Calculated properties

compound, space group, system, functional, remark, surface energy γ [J/m^2]
LiAg2Cd(110) slab, No. 225, 4.6 Å thick film, PBE+D3(BJ), doubtful: it includes the strain energy of another functional's geometry, 1.12
wurtzite cadmium sulfide(10-10) slab, No. 186, 3.6 Å thick film, revPBE+D3(BJ), doubtful: it includes the strain energy of another functional's geometry, 0.53
Co2GeSi(001) slab, No. 4, 9.0 Å thick film, SevenNet-l3i5 (machine-learned potential), -, 1.58
In2Ga3P5, Cm, "(010) surface, 4.0 Å film", r2SCAN, doubtful: it includes the strain energy of another functional's geometry, 0.62
CdZn3O4, Cm, "(010) surface, 6.6 Å film", PBEsol, -, 0.88
Al2PSb(11-20) slab, No. 156, 18.4 Å thick film, r2SCAN+D3(BJ), doubtful: it includes the strain energy of another functional's geometry, 0.65
oP10-iron tetraboride(010) slab, -, 5.3 Å thick film, PBEsol, doubtful, 4.11
InGa3N4(010) slab, No. 8, 8.2 Å thick film, r2SCAN+D3(BJ), doubtful: it includes the strain energy of another functional's geometry, 2.00